First-principles data

- amorphous InGaZnO4, O atom (bonded to 2 In, 1 Ga and 1 Zn; 3.87 Å from the defect) at an O vacancy holding one H (charge -1; as H on metal; the missing O was bonded to 2 Ga and 2 Zn; nearest metals Zn at 2.0 Å, Ga at 2.0 Å, Zn at 2.0 Å, Ga at 2.4 Å and Zn at 3.3 Å): r²SCAN (remark: such values missed their lab check; a learned potential made the glass; metals trap two of the electrons, and in HSE06 such forms are almost never as stable as charge +1) electric quadrupole coupling constant C_Q of the O-17 nucleus -3.10 MHz, asymmetry η_Q of the quadrupole coupling tensor 0.18